DFT results

crystal  symmetry  method  spin moment at the Ru site [Bohr magnetons]
RuO2  P4_2/mnm  PBE+D3  0.00